DFT results

Task: estimate the r²SCAN + Boltzmann transport with a constant mean free path result for La$_{3}$Se$_{4}$ (space group I$\bar{4}$3d) (relaxed using the r2SCAN functional) (remark: this method missed its lab check; without dispersion, so weakly bound layers or chains may lie too far apart).
Answer: low-field Hall coefficient R$_{0}$ at T = 295 K -9.77 ×10⁻¹⁰ m³/C

Q: What does r²SCAN+rVV10 give for an O atom (in NO; bonded to N) of reacted FNO (split into F (on Cu) and NO (on Cu)) on bare (111)-oriented copper surface (surface coverage 1.14 nm⁻²) (remark: other products may be lower)?
A: The O–N bond length is 1.20 Å and the height along the surface normal, measured from the adsorbate-free slab's topmost heavy atom is 2.5 Å.

Task: estimate the rev-vdW-DF2 result for subsurface H interstitial in Ru(0001) (6 H* per cell, areal density 10.5 nm⁻², weakest-binding one moved to its minimum-energy site in the first 2.15 Å under the surface, other H* staying adsorbed).
Answer: lowest of the three vibrational frequencies of H (host atoms fixed) 739 cm-1, second lowest of the three H normal-mode frequencies in a rigid host 1012 cm-1 and ν$_{max}$(H) (highest of 3 modes, fixed host) 1070 cm-1

Task: estimate the r²SCAN result for N on O's site in amorphous In-Ga-Zn oxide (In:Ga:Zn = 5:1:3) (at an O site originally bonded to Zn at 2.10 Å, In at 2.10 Å, In at 2.12 Å, In at 2.33 Å) (remark: a learned potential made the glass; not checked against measurements, and a related check on crystals missed; a single hole may be bound too weakly; one site in one model).
Answer: E$_{CBM}$ - E(+/0) 0.94 eV, E$_{CBM}$ - E(0/-) 0.63 eV, E(+/0) - E$_{VBM}$ 0.25 eV and E(0/-) - E$_{VBM}$ 0.56 eV

Task: estimate the r²SCAN+rVV10 result for isolated Sb atom on defective free-standing ML GaS (one V_S, upper face) (relaxed adsorption geometry, approach from above) (remark: this method missed its lab check).
Answer: Δz from the sheet mid-plane (positive upward) 2.94 Å

Task: estimate the optB86b-vdW on r²SCAN geometries result for Ru migration by the interstitial mechanism in W (space group Pm-3n) (remark: the same calculation in r2SCAN missed its lab check).
Answer: maximum saddle-point energy along the path, referenced to the guest atom on a substitutional site 7.18 eV

Q: What does rev-vdW-DF2 give for the elementary step Al(N(CH$_{3}$)$_{2}$)3Cl* → Al(N(CH$_{3}$)$_{2}$)3* + Cl* over the Al–Co-terminated (110) surface of CoAl (remark: this method missed its lab check)?
A: The forward barrier E$_{a}$,fwd, referenced to the adsorbed reactant is 0.48 eV.

Task: estimate the transition-state theory with Eckart tunneling on PBE0-D3(BJ)//ωB97X-D3(BJ) result for the gas-phase ligand exchange Rh(C2H4)2(acac) + AlH3 → RhH(C2H4)2 + AlH2(acac) (acac: acetylacetonate) (remark: not checked against measurements; in ωB97M-V at 300 °C it's limited by collisions, so only an upper bound; overstated, as the saddle lies below the reactants).
Answer: log10 of the bimolecular rate constant in cm³/(molecule·s) at 100 °C (high-pressure limit) -9.4, log10 of the bimolecular rate constant in cm³/(molecule·s) at 200 °C (high-pressure limit) -9.3, log10 of the bimolecular rate constant in cm³/(molecule·s) at 300 °C (high-pressure limit) -9.3 and log10 of the bimolecular rate constant in cm³/(molecule·s) at 400 °C (high-pressure limit) -9.2

Task: estimate the r²SCAN result for N$_{O}$ in monoclinic hafnium dioxide (space group P2$_{1}$/c) (lowest formation energy configuration for each q) (remark: the supercell may bias an open shell's anisotropy; not checked against measurements).
Answer: biaxial strain coefficient of the formation energy ((001) plane, tensile strain positive) in charge state +4, Fermi energy at the valence-band maximum -29 meV/% and ∂E$_{form}$/∂ε for [100] uniaxial loading with free lateral relaxation, tensile strain positive, charge +4, Fermi energy at the VBM 11 meV/%

Task: estimate the HSE06 result for Mo on Se's site beside a vacancy of Se across the layer in free-standing monolayer 2H-MoSe$_{2}$ (remark: such sites, shapes and spins missed their lab check).
Answer: overall spin moment when the charge is 0 0.0 μ_B

Task: estimate the r²SCAN result for a Ga atom (bonded to 4 O; 2.84 Å from the defect) at interstitial H (charge -1; as H on metal; nearest metals Zn at 1.7 Å, Zn at 1.7 Å, Ga at 2.8 Å, Ga at 3.0 Å and Ga at 3.4 Å) in amorphous In-Ga-Zn-O (In:Ga:Zn = 1:3:2) (remark: not checked against measurements; a learned potential made the glass; usually not the lowest form at this charge; without the cell's charged background, about 0.2 eV higher per unit of positive charge; with the core hole its sign may differ).
Answer: initial-state ΔBE(Ga 1s) vs. the Ga mean in the defect-free film -0.04 eV and initial-state ΔBE(Ga 1s) vs. the same atom without the defect -0.10 eV

Task: estimate the r²SCAN result for Lu2Au (space group Pnma) (axes b < a < c).
Answer: a-axis length 6.926 Å, lattice constant b 4.826 Å and cell length c 8.681 Å

Q: What does optB88-vdW//rev-vdW-DF2 give for SiHCH3 adsorbed on Co(0001) (remark: the same calculation in rev-vdW-DF2 missed its lab check)?
A: The energy of formation from CH$_{4}$(g), SiH$_{4}$(g) and H$_{2}$(g) is -1.11 eV.

Task: estimate the r²SCAN result for an excess Al atom in borophosphosilicate glass with B/Si = 3/14 and P/Si = 2/14 (charge +1, Fermi level at the gap centre, ⟨lowest-energy site⟩ averaged over the simulation cells) (remark: not checked against measurements; the glass is a bond-switching model).
Answer: solution energy relative to bulk Al -1.87 eV and incorporation energy relative to an isolated Al atom -5.46 eV

Q: What does r²SCAN-D4/SMD//B3LYP-D4 give for the aqueous cleavage of the Sn-O bond of Sn(OH)3-OSn(OH)2CH3 (a cluster model of a tin-oxo resist) by acid hydrolysis with H3O⁺ (microsolvated by 3 additional H2O, c(etchant) = 1 mol/L, bond hydrolysis) (remark: this method missed its lab check; includes the metal's uptake of water; the metal may hold too few waters; forms with a further bridge, which can be much lower, were left out)?
A: The ΔG of the reactant complex vs. separated reactants (25 °C) is -66.4 kJ/mol, the Gibbs energy of the activated complex for tin–oxygen bond rupture minus that of the isolated reactants at 25 °C is -4.1 kJ/mol and the ΔG$_{PC}$ relative to isolated reactants (T = 25 °C) is -45.3 kJ/mol.

Task: estimate the r²SCAN + spin-orbit coupling + Boltzmann transport with a constant mean free path result for Li7Sn2 (space group Cmmm) (r2SCAN structure, axes c < a < b) (remark: the same calculation in r2SCAN missed its lab check; a component's sign depends on the scattering that is assumed; so anisotropic that a polycrystal's value can lie far from the mean).
Answer: ordinary Hall coefficient R$_{0}$ at 295 K in a weak field parallel to a (negative for electron-like carriers) -5.78 ×10⁻¹⁰ m³/C, normal Hall coefficient at 295 K (low field along b, negative for n-type conduction) -6.83 ×10⁻¹⁰ m³/C, low-field ordinary R$_{H}$ (295 K, H ∥ c) -17.0 ×10⁻¹⁰ m³/C and direction-averaged ordinary low-field Hall coefficient R$_{H}$ at 295 K (negative for electrons) -9.86 ×10⁻¹⁰ m³/C

Task: estimate the rev-vdW-DF2 result for NH on the Si-terminated (111) surface of C54-phase TiSi$_{2}$.
Answer: q$_{Bader}$(ads) -1.49 e, adsorbate-induced work function change, one adsorbate per 1.36 nm² -0.25 eV and highest adsorbate normal-mode frequency (harmonic approximation) 3425 cm-1

Q: What does r²SCAN+rVV10 give for the reaction Si-N + HF → Si-F + H-N of one molecule with one Si-N bond in silicon-rich a-SiN:H ([H] = 13 at.%, cell composition Si$_{52}$N$_{56}$H$_{16}$) (at one 1.71 Å bond picked as typical, with the attacked Si bonded to 1 H and 3 N, and the leaving N to 3 Si at angles of 115° and 118° to the bond, at the transition state) (remark: the glass is a bond-switching model; the attacked bond doesn't fully break)?
A: The leaving-group distance d(Si–N_lg) at the attacked Si is 1.82 Å, the interatomic distance from the attacked Si center to the F of the reacting molecule is 2.22 Å, the distance between the F of the molecule and the transferred H is 1.65 Å and the interatomic distance between the departing N and the migrating H is 1.05 Å.

Task: estimate the rev-vdW-DF2 result for the elementary step AlH(CH$_{3}$)$_{2}$Cl(ads) + Cu(ads) → Al(CH$_{3}$)$_{2}$Cl(ads) + CuH(ads) on θ-CuAl$_{2}$(001) with Al termination (remark: this method missed its lab check; an adsorbate has partly split; the surface itself rearranges).
Answer: activation energy relative to the separately adsorbed reactants 0.47 eV

Q: What does PBEsol give for the Σ7 (321)[-111] symmetric tilt grain boundary in fcc Al (remark: the same calculation in r2SCAN missed its lab check)?
A: The grain boundary energy per unit area is 0.542 J m⁻².

Task: estimate the r²SCAN+rVV10 result for the reaction O-[C4H12NSi]* + MoO2Cl2 → O-MoOCl2(O[C4H12NSi])* at a full inhibitor layer of bis(dimethylamino)dimethylsilane (bound by SiMe2(NMe2)2 + H* → SiC4H12N* + C2H7N; 3.1 per nm²) on amorphous Ta2O5 with 4.7 OH per nm² (1.27 nm² cell) (remark: one patch of a glass that a learned potential made; the slab has a lower form).
Answer: Bader partial charge on the reacting Si atom in the transition-state structure 3.08 e and Bader partial charge on the reacting Mo atom in the transition-state structure 2.54 e

Task: estimate the LDA result for a stack of MoS2, MoS2 and WS2 (bottom to top) in AbA BcB CaC stacking (stacking notation starts at the bottom, capitals mark anions, common in-plane lattice imposed on the layers) (remark: not checked against measurements; the LDA lacks long-range dispersion).
Answer: areal binding energy per interlayer interface 12.54 meV/Å²

Q: What does r²SCAN give for N$_{i}$ in ordered Hf$_{0.5}$Zr$_{0.5}$O$_{2}$ (space group Pc) (polar orthorhombic phase, Hf and Zr in alternate (001) planes, charge -1, at a 3-fold site of O, C1 symmetry, local vibrational mode: the only one, mainly a stretch of O-N)?
A: The KE(defect N)/KE(mode) is 0.49 and the normalized kinetic energy distribution (KED) weight in the mode for a neighboring O atom 1.47 Å away from the defect's N is 0.47.

Task: estimate the r²SCAN+rVV10 result for an unsupported ultrathin film of rutile-phase TiO$_{2}$ (P42/mnm) consisting of 6 cation planes parallel to (101) (2×1 cell, with 2 × (O replaced by 2 F) on each face per 50 Å² cell) (remark: not checked against measurements; these methods wrongly put other TiO2 phases below rutile).
Answer: energy relative to the bulk rutile (P42/mnm) phase and free HF and H2O at 0 K 24.9 meV per cation